Calculated properties

formula & system & method & remark & result \\
\hline
wurtzite Al0.75Sc0.25N with O on 6.25% of the anion sites and compensating vacancies on 2.08% of the cation sites & (0001) film at -1% biaxial strain, one quasi-random Al35Sc12N45O3 cell, uniform polarization reversal through the layered hexagonal structure & DFT (r2SCAN) & not checked against measurements & switching barrier 359.8 meV per formula unit; energy of the reversed state relative to the start, with the dopants left in place 10.9 meV per formula unit \\
Pca2₁ HfO$_{2}$ with 6.25% La on cation sites, compensated by vacancies on 1.56% of O sites & (111) epitaxial film, biaxial strain of -1%, alloy modelled by one Hf$_{30}$La$_{2}$O$_{63}$ SQS, spatially uniform switching by oxygen transit through the metal planes, via Pbcm & HSE06 on r²SCAN+rVV10 geometries & not checked against measurements & switching barrier 173.0 meV per formula unit \\
wurtzite GaN with As on 2.08% of the anion sites & stress-free, Ga48N47As cell, lowest unconstrained path found for polarization reversal in 48 formula units & HSE06 on r²SCAN+rVV10 geometries & not checked against measurements & switching barrier 105.3 meV per formula unit \\
Hf$_{0.5}$Zr$_{0.5}$O$_{2}$ in the polar orthorhombic Pca2_1 structure with Al replacing 6.25% and Ti replacing 3.12% of the cations, charge-balanced by vacancies on 1.56% of the O sites & stress-free cell, one SQS of composition Zr$_{15}$Hf$_{14}$Al$_{2}$TiO$_{63}$, uniform +P to -P reversal, polar ↔ spacer layers & r²SCAN+rVV10 & not checked against measurements & switching barrier 37.8 meV per formula unit; energy of the reversed state relative to the start, with the dopants left in place 21.2 meV per formula unit; spontaneous polarization (half the charge switched along c) 41.4 μC/cm² \\
Pca2₁ Hf$_{0.5}$Zr$_{0.5}$O$_{2}$ with 12.5% Y on cation sites, compensated by vacancies on 3.12% of O sites & (001) film, +2% biaxial strain, one Hf$_{14}$Zr$_{14}$Y$_{4}$O$_{62}$ SQS, lowest-barrier unconstrained switching path found, 32 f.u. & r²SCAN+rVV10 & not checked against measurements & switching barrier 29.5 meV per formula unit \\
polar orthorhombic (Pca21) Hf0.5Zr0.5O2 & (011) film at +3% biaxial strain, one quasi-random Hf16Zr16O64 cell, uniform polarization reversal with the polar and spacer layers swapping roles & DFT-PBEsol & not checked against measurements & switching barrier 33.2 meV per formula unit; spontaneous polarization (half the charge switched along c) 45.2 μC/cm² \\
calcium-doped wurtzite ZnO (8.33% of cation sites) & film orientation (0001), biaxial strain -2%, one Zn$_{44}$Ca$_{4}$O$_{48}$ SQS, switching path: uniform, via layered hexagonal & DFT (r2SCAN) & not checked against measurements & switching barrier 307.8 meV per formula unit; energy of the reversed state relative to the start, with the dopants left in place 0.2 meV per formula unit; spontaneous polarization (half the charge switched along c) 89.4 μC/cm² \\
calcium-doped wurtzite ZnO (25% of cation sites) & (0001) film, +1% biaxial strain, one Zn$_{36}$Ca$_{12}$O$_{48}$ SQS, lowest-barrier unconstrained switching path found, 48 f.u. & DFT (LDA) & not checked against measurements & switching barrier 44.0 meV per formula unit \\
polar orthorhombic (Pca21) ZrO2 with Zn on 3.12% of the cation sites and compensating vacancies on 1.56% of the O sites & (001) film at 0% biaxial strain, one quasi-random Zr31ZnO63 cell, uniform polarization reversal with oxygen crossing the cation planes, through Pbcm & r²SCAN+rVV10 & not checked against measurements & switching barrier 124.9 meV per formula unit; energy of the reversed state relative to the start, with the dopants left in place 0.0 meV per formula unit; spontaneous polarization (half the charge switched along c) 65.9 μC/cm² \\
polar orthorhombic HfO$_{2}$ with Ce substituting for 6.25% of the cations & biaxially strained (+3%) (001) film, single Hf$_{30}$Ce$_{2}$O$_{64}$ SQS, coherent polarization reversal by exchange of the polar and nonpolar spacer layers & DFT-PBEsol & not checked against measurements & switching barrier 5.7 meV per formula unit; energy of the reversed state relative to the start, with the dopants left in place 0.0 meV per formula unit; spontaneous polarization (half the charge switched along c) 39.7 μC/cm² \\
polar orthorhombic (Pca21) HfO2 with Y on 12.5% of the cation sites and compensating vacancies on 3.12% of the O sites, with the dopants clustered on neighbouring sites & stress-free, Hf28Y4O62 cell, uniform polarization reversal with oxygen crossing the cation planes, through Pbcm & DFT-PBEsol & not checked against measurements & switching barrier 175.5 meV per formula unit; energy of the reversed state relative to the start, with the dopants left in place 11.9 meV per formula unit; spontaneous polarization (half the charge switched along c) 70.9 μC/cm² \\
zinc- and hafnium-codoped wurtzite AlN, with 16.7% and 16.7% of cation sites occupied, respectively & film orientation (0001), biaxial strain 0%, one Al$_{32}$Zn$_{8}$Hf$_{8}$N$_{48}$ SQS, switching path: uniform, via layered hexagonal & r²SCAN+rVV10 & not checked against measurements & switching barrier 316.9 meV per formula unit; energy of the reversed state relative to the start, with the dopants left in place -8.1 meV per formula unit; spontaneous polarization (half the charge switched along c) 120.5 μC/cm² \\
polar orthorhombic (Pca21) Hf0.5Zr0.5O2 with Lu on 6.25% of the cation sites and compensating vacancies on 1.56% of the O sites & (001) film at +2% biaxial strain, one quasi-random Hf15Zr15Lu2O63 cell, uniform polarization reversal with oxygen crossing the cation planes, through Pbcm & r²SCAN+rVV10 & not checked against measurements & switching barrier 155.0 meV per formula unit; energy of the reversed state relative to the start, with the dopants left in place 3.7 meV per formula unit; spontaneous polarization (half the charge switched along c) 68.8 μC/cm² \\
polar orthorhombic (Pca21) ZrO2 with Zn on 3.12% of the cation sites and Mo on 3.12% of the cation sites & stress-free, one quasi-random Zr30ZnMoO64 cell, uniform polarization reversal with oxygen crossing the cation planes, through Pbcm & r²SCAN+rVV10 & not checked against measurements & switching barrier 123.0 meV per formula unit; energy of the reversed state relative to the start, with the dopants left in place -1.2 meV per formula unit; spontaneous polarization (half the charge switched along c) 68.2 μC/cm² \\
Pca2₁ Hf$_{0.5}$Zr$_{0.5}$O$_{2}$ with 6.25% Mg on cation sites, compensated by vacancies on 3.12% of O sites & (111) film, +2% biaxial strain, one Hf$_{15}$Zr$_{15}$Mg$_{2}$O$_{62}$ SQS, lowest-barrier unconstrained switching path found, 32 f.u. & DFT-PBEsol & not checked against measurements & switching barrier 13.1 meV per formula unit \\
strontium-doped wurtzite Zn$_{0.67}$Mg$_{0.33}$O (16.7% of cation sites) & stress-free, one Zn$_{24}$Mg$_{16}$Sr$_{8}$O$_{48}$ SQS, homogeneous ferroelectric reversal along the path through the layered-hexagonal nonpolar reference & DFT (LDA) & not checked against measurements & switching barrier 62.6 meV per formula unit; energy of the reversed state relative to the start, with the dopants left in place -5.5 meV per formula unit; spontaneous polarization (half the charge switched along c) 73.3 μC/cm² \\
zinc- and zirconium-codoped wurtzite AlN, with 16.7% and 16.7% of cation sites occupied, respectively & (0001) film, -2% biaxial strain, one Al$_{32}$Zn$_{8}$Zr$_{8}$N$_{48}$ SQS, lowest-barrier unconstrained switching path found, 48 f.u. & r²SCAN+rVV10 & not checked against measurements & switching barrier 69.5 meV per formula unit \\
N/F anion-codoped Pca21 HfO$_{2}$, N on 3.12% and F on 3.12% of the anion sublattice & mechanically free Hf$_{32}$O$_{60}$N$_{2}$F$_{2}$ cell, single-domain switching, spacer layers turning polar and polar layers nonpolar & HSE06 on r²SCAN+rVV10 geometries & not checked against measurements; may be too low, as this method's own top may lie elsewhere; another path to the same state is lower & switching barrier 71.7 meV per formula unit \\
polar orthorhombic (Pca21) ZrO$_{2}$ with Sr on 6.25% of the cation sites and Ta on 12.5% of the cation sites & stress-free cell, one SQS of composition Zr$_{26}$Ta$_{4}$Sr$_{2}$O$_{64}$, uniform +P to -P reversal, polar ↔ spacer layers & r²SCAN+rVV10 & not checked against measurements; the band's highest image may be no saddle; another path to the same state is lower & switching barrier 59.9 meV per formula unit \\
Pca2₁ HfO$_{2}$ with 3.12% Be on cation sites, compensated by vacancies on 1.56% of O sites & (111) epitaxial film, biaxial strain of +2%, alloy modelled by one Hf$_{31}$BeO$_{63}$ SQS, spatially uniform switching by oxygen transit through the metal planes, via Pbcm & r²SCAN+rVV10 & not checked against measurements & switching barrier 198.4 meV per formula unit; energy of the reversed state relative to the start, with the dopants left in place 20.9 meV per formula unit; spontaneous polarization (half the charge switched along c) 75.7 μC/cm²; spontaneous polarization (normal to the film) 43.3 μC/cm² \\
wurtzite GaN with Lu on 33.3% of the cation sites & (0001) film at +1% biaxial strain, one quasi-random Ga32Lu16N48 cell, uniform polarization reversal through the layered hexagonal structure & DFT-PBEsol & not checked against measurements & switching barrier 275.5 meV per formula unit; energy of the reversed state relative to the start, with the dopants left in place 1.3 meV per formula unit; spontaneous polarization (half the charge switched along c) 106.4 μC/cm² \\
polar orthorhombic (Pca21) Hf$_{0.5}$Zr$_{0.5}$O$_{2}$ with Mg on 3.12% of the cation sites and W on 3.12% of the cation sites & zero external stress, single Hf$_{15}$Zr$_{15}$MgWO$_{64}$ SQS cell, concerted ferroelectric switching via tetragonal geometry & DFT (LDA) & not checked against measurements; the tetragonal structure is no minimum here, so the path may pass by others & switching barrier 50.4 meV per formula unit; energy of the reversed state relative to the start, with the dopants left in place 0.3 meV per formula unit; spontaneous polarization (half the charge switched along c) 56.2 μC/cm² \\
beryllium- and hafnium-codoped wurtzite GaN, with 12.5% and 12.5% of cation sites occupied, respectively & zero stress, one Ga$_{36}$Be$_{6}$Hf$_{6}$N$_{48}$ SQS supercell, best unconstrained minimum-energy path found for switching 48 f.u. & HSE06 on r²SCAN+rVV10 geometries & not checked against measurements & switching barrier 81.2 meV per formula unit \\
Pca2₁ ZrO$_{2}$ with 6.25% Ga on cation sites, compensated by vacancies on 1.56% of O sites & (001) film, +2% biaxial strain, one Zr$_{30}$Ga$_{2}$O$_{63}$ SQS, lowest-barrier unconstrained switching path found, 32 f.u. & DFT-PBEsol & not checked against measurements & switching barrier 41.5 meV per formula unit \\
polar orthorhombic (Pca21) ZrO2 with La on 6.25% of the cation sites and compensating vacancies on 1.56% of the O sites & (111) film at 0% biaxial strain, one quasi-random Zr30La2O63 cell, uniform polarization reversal through the tetragonal structure & r²SCAN+rVV10 & not checked against measurements & switching barrier 48.9 meV per formula unit; energy of the reversed state relative to the start, with the dopants left in place 40.9 meV per formula unit; spontaneous polarization (half the charge switched along c) 45.8 μC/cm²; spontaneous polarization (normal to the film) 26.6 μC/cm² \\
O-deficient orthorhombic Pca2_1 ZrO$_{2}$ with uncompensated vacancies on 3.12% of the O sites & (001) film strained 0% biaxially, Zr$_{32}$O$_{62}$ model cell, polarization reversed uniformly by way of the tetragonal structure & DFT-PBEsol & not checked against measurements & switching barrier 46.6 meV per formula unit; energy of the reversed state relative to the start, with the dopants left in place 0.2 meV per formula unit; spontaneous polarization (half the charge switched along c) 56.8 μC/cm² \\
magnesium- and hafnium-codoped wurtzite Al$_{0.75}$Sc$_{0.25}$N, with 8.33% and 8.33% of cation sites occupied, respectively & stress-free, one Al$_{28}$Sc$_{12}$Hf$_{4}$Mg$_{4}$N$_{48}$ SQS, homogeneous ferroelectric reversal along the path through the layered-hexagonal nonpolar reference & HSE06 on r²SCAN+rVV10 geometries & not checked against measurements & switching barrier 50.6 meV per formula unit \\
polar orthorhombic (Pca21) HfO2 with Gd on 6.25% of the cation sites and compensating vacancies on 1.56% of the O sites & (001) film at +1% biaxial strain, one quasi-random Hf30Gd2O63 cell, lowest unconstrained path found for polarization reversal in 32 formula units & HSE06 on r²SCAN+rVV10 geometries & not checked against measurements; the path passes a structure below both polar states & switching barrier 15.9 meV per formula unit \\
zinc- and hafnium-codoped wurtzite GaN, with 8.33% and 8.33% of cation sites occupied, respectively & film orientation (0001), biaxial strain 0%, one Ga$_{40}$Zn$_{4}$Hf$_{4}$N$_{48}$ SQS, switching path: uniform, via layered hexagonal & HSE06 on r²SCAN+rVV10 geometries & not checked against measurements & switching barrier 455.1 meV per formula unit \\
polar orthorhombic (Pca21) ZrO2 with Mg on 3.12% of the cation sites, compensating vacancies on 1.56% of the O sites and uncompensated vacancies on 1.56% of the O sites & stress-free, one quasi-random Zr31MgO62 cell, uniform polarization reversal through the tetragonal structure & DFT (r2SCAN) & not checked against measurements & switching barrier 37.6 meV per formula unit; energy of the reversed state relative to the start, with the dopants left in place 16.2 meV per formula unit; spontaneous polarization (half the charge switched along c) 47.5 μC/cm² \\
polar orthorhombic (Pca21) ZrO2 with Y on 9.38% of the cation sites and V on 9.38% of the cation sites & stress-free, one quasi-random Zr26Y3V3O64 cell, uniform polarization reversal through the tetragonal structure & DFT (r2SCAN) & not checked against measurements; the polar phase is strongly distorted & switching barrier 21.0 meV per formula unit; energy of the reversed state relative to the start, with the dopants left in place 9.8 meV per formula unit; spontaneous polarization (half the charge switched along c) 33.8 μC/cm² \\
Pca2₁ HfO$_{2}$ with 12.5% Gd on cation sites, compensated by vacancies on 3.12% of O sites & (001) film, -2% biaxial strain, one Hf$_{28}$Gd$_{4}$O$_{62}$ SQS, lowest-barrier unconstrained switching path found, 32 f.u. & HSE06 on r²SCAN+rVV10 geometries & not checked against measurements; the saddle is unconfirmed & switching barrier 40.1 meV per formula unit \\